| compound | space group | method | result |
|---|---|---|---|
| KCdBO3 | P63/mmc | HSE06 hybrid DFT | calculated direct band gap 4.02 eV; calculated fundamental gap including spin–orbit effects 4.02 eV |
| CdGa2Br2Cl6 | P-3 | r2SCAN+rVV10 | Cl quadrupolar coupling magnitude 33.3 MHz; highest nuclear quadrupole resonance frequency of chlorine 17.4 MHz |
| SrYBi | I4/mmm | r2SCAN+rVV10 | Y magnetic moment 0.41 μB |
| BaCr5Se8 | C2/m | r2SCAN meta-GGA | stiffness matrix element C46 6.7 GPa |
| Ti6ZnBi | P-6m2 | r2SCAN meta-GGA | magnetic polarization J 0.027 T; electron spin polarisation at εF 18 % |
| Mg2Ga2SeS4 | P-3m1 | r2SCAN+rVV10 | Ga quadrupolar coupling magnitude 28.8 MHz; highest nuclear quadrupole resonance frequency of gallium 14.4 MHz; electric field gradient Vzz at Se 4.64 ×10²¹ V/m²; η of the EFG at Se 0.00 |
| SrIr2Zn | R-3m | r2SCAN meta-GGA | reflection dip wavelength λ_dip 500 nm; reflectance at the dip 38 % |
| Ti2Te3S | Pm | r2SCAN+rVV10 | modulus of rigidity 19.2 GPa; elastic modulus 47.2 GPa; Poisson ratio 0.23; ρ 5.48 g/cm³; bulk modulus B 24.5 GPa; universal elastic anisotropy index 2.4 |
| Sc2Ga5Al | Pbam | r2SCAN meta-GGA | bulk modulus B 84 GPa |
| NiV2Te2O10 | P-1 | r2SCAN+U | magnetic moment per atom 0.00 μB per atom |
| Sr2HTeF | I-4m2 | r2SCAN meta-GGA | cell volume per atom 22.7 Å3/atom |
| Ni2Rh3Ir2 | P-1 | r2SCAN meta-GGA | average Bader volume of Ni 10.2 Å³; average Bader volume of Rh 13.6 Å³; average Bader volume of Ir 15.2 Å³ |